Calculated properties

NaPu(PO4)2 (C2/m) by r2SCAN+U => nearest-neighbour P–O distance 1.47 angstrom, nearest-neighbour Pu–O distance 2.12 angstrom, nearest-neighbour Na–O distance 2.27 angstrom
BLiRb2S3 (C2) by r2SCAN+rVV10 => nearest-neighbour B–S distance 1.81 angstrom, nearest-neighbour Li–S distance 2.37 angstrom, nearest-neighbour Rb–S distance 3.24 angstrom
intermetallic CuZn3 (Pmmn) by DFT-r2SCAN => nearest-neighbour Cu–Zn distance 2.60 angstrom
CS3Sc4 (Cmmm) by DFT-r2SCAN => nearest-neighbour Sc–C distance 2.31 angstrom, nearest-neighbour Sc–S distance 2.56 angstrom
iron gallium nitride (Fe3GaN) (R-3m) by DFT-r2SCAN => nearest-neighbour Fe–N distance 1.91 angstrom, nearest-neighbour Fe–Ga distance 2.66 angstrom
Ni5Ru (Pmmn) by DFT-r2SCAN => Ni–Ni nearest-neighbor distance 2.47 angstrom, nearest-neighbour Ni–Ru distance 2.51 angstrom
Nd(BF4)3 (P63/m) by DFT-r2SCAN => nearest-neighbour B–F distance 1.33 angstrom, nearest-neighbour Nd–F distance 2.40 angstrom
Hf2ZrRhAu2Al3 (Amm2) by DFT-r2SCAN => nearest-neighbour Rh–Al distance 2.59 angstrom, nearest-neighbour Au–Al distance 2.60 angstrom, nearest-neighbour Hf–Rh distance 2.74 angstrom, nearest-neighbour Zr–Rh distance 2.79 angstrom